{"formula": "triclinic Y2Zr5O13", "sg": "P1", "xc": "PBE0", "magnetic moment [μB/atom]": 0.00}